Calculations on aluminum gallium nitride (Al3GaN4) (P-43m, #215) with DFT (PBEsol) yield a cell volume per atom of 10.7 Å^3/atom.

With DFT (PBEsol), we obtain for indium gallium aluminum oxide (InGaAl2O6) (Cm, #8) a formation energy from the elements of -2.41 eV atom⁻¹.

With DFT (PBEsol), we obtain for the 2H-copper aluminum dioxide (11-20) surface (film thickness 7.2 Å) an E_vac − E_VBM of 4.82 eV.

Calculations on a 2D sheet of tin magnesium oxide (SnMgO2) (Aem2, #39) (2-layer slab) with HSE06@PBE yield a computed Eg^dir of 2.607 eV.